Simulation summary

When tetragonal TaPd2Ni [P4/mmm] ((001) biaxial strain, ε = -2.4%) is calculated with HSE03, the density of electronic states g(E) within roughly 0.2 eV on either side of the Fermi level is 0.690 states/eV per atom, the spin polarisation of the electronic states near the Fermi level is 78.21 %, the maximum local spin moment is 0.422 μB, the total energy per atom referenced to zero strain is 17.90 meV atom⁻¹ and the direction-averaged in-plane stress σ_ip (positive for tension) is -8.850 GPa.

We ran BLYP on tetragonal NiSi [I41/amd] and found that its density of electronic states g(E) within roughly 0.2 eV on either side of the Fermi level is 0.562 states/eV per atom and its average Fermi velocity is 4.468 10⁵ m/s.

We ran optB88-vdW on orthorhombic WPd2 [Immm] and found that its density of electronic states g(E) within roughly 0.2 eV on either side of the Fermi level is 0.597 states/eV per atom and its average Fermi velocity is 4.836 10⁵ m/s.

We ran DFT-r2SCAN on orthorhombic In4NAs3 [Pmm2] (at the lattice parameters of In4NP3) and found that its density of electronic states g(E) within roughly 0.2 eV on either side of the Fermi level is 0.029 states/eV per atom.

We ran DFT-r2SCAN on NiCo3 [Pmmm] and found that its density of electronic states g(E) within roughly 0.2 eV on either side of the Fermi level is 0.908 states/eV per atom, its average Fermi velocity is 3.389 10⁵ m/s, its spin polarisation of the electronic states near the Fermi level is -72.14 % and its maximum local spin moment is 1.977 μB.

When tetragonal Ca2AuSn [P4/mmm] is calculated with OFR2, the density of electronic states g(E) within roughly 0.2 eV on either side of the Fermi level is 0.425 states/eV per atom.

We ran DFT-PBEsol on W2B [I4/mcm] (+0.75% biaxial strain in the (110) plane) and found that its density of electronic states g(E) within roughly 0.2 eV on either side of the Fermi level is 0.570 states/eV per atom, its total energy per atom referenced to zero strain is 2.592 meV atom⁻¹ and its direction-averaged in-plane stress σ_ip (positive for tension) is 4.558 GPa.

We ran DFT-r2SCAN on tetragonal NbAg2Cu [P4/mmm] (at the lattice parameters of NbRu2Cu) and found that its density of electronic states g(E) within roughly 0.2 eV on either side of the Fermi level is 0.803 states/eV per atom, its average Fermi velocity is 3.234 10⁵ m/s, its spin polarisation of the electronic states near the Fermi level is -35.58 %, its maximum local spin moment is 1.482 μB, its ħω_p (directional average) is 4.809 eV and its Drude plasma frequency for light polarized in the basal plane is 4.791 eV.

When orthorhombic Cr3VCN [Imm2] is calculated with DFT-r2SCAN, the density of electronic states g(E) within roughly 0.2 eV on either side of the Fermi level is 0.757 states/eV per atom.

We ran DFT (LDA) on tetragonal CaLiSn [I4/mmm] (at the lattice parameters of CaLiBi) (remark: doubtful) and found that its density of electronic states g(E) within roughly 0.2 eV on either side of the Fermi level is 0.762 states/eV per atom.

When monoclinic Sr2Cd4AlInSi2 [C2] (pressure: 1.5 GPa) is calculated with DFT-r2SCAN, the density of electronic states g(E) within roughly 0.2 eV on either side of the Fermi level is 0.212 states/eV per atom.

When tetragonal V3Sn [P4/mmm] is calculated with DFT-HSE06, the density of electronic states g(E) within roughly 0.2 eV on either side of the Fermi level is 0.524 states/eV per atom and the average Fermi velocity is 3.221 10⁵ m/s.